Simulation summary

r2SCAN+rVV10 run on tin monosulfide [Cmcm, orthorhombic] (remark: has imaginary modes; without LO-TO splitting) finished: highest Γ-point phonon frequency = 294 cm⁻¹
r2SCAN+rVV10 run on MgAl2Te3Se [P1, triclinic] (remark: without LO-TO splitting) finished: highest Γ-point phonon frequency = 352 cm⁻¹
r²SCAN run on Ba2Cu(PO4)2 [C2/m, monoclinic] (remark: without LO-TO splitting) finished: highest Γ-point phonon frequency = 1112 cm⁻¹
r²SCAN run on BaTaAsO6 [P312] (remark: without LO-TO splitting) finished: highest Γ-point phonon frequency = 767 cm⁻¹
r2SCAN+U run on FeZrSbO6 [P312, trigonal] (remark: without LO-TO splitting) finished: highest Γ-point phonon frequency = 738 cm⁻¹
r2SCAN+U run on Rb2MnO3 [Cmcm, orthorhombic] (remark: without LO-TO splitting) finished: highest Γ-point phonon frequency = 701 cm⁻¹
r2SCAN+rVV10 run on Ba2Te2S5 [P-1, triclinic] (remark: has imaginary modes; without LO-TO splitting) finished: highest Γ-point phonon frequency = 342 cm⁻¹
r²SCAN run on TlPt2S3 [P-3m1] (remark: without LO-TO splitting) finished: highest Γ-point phonon frequency = 352 cm⁻¹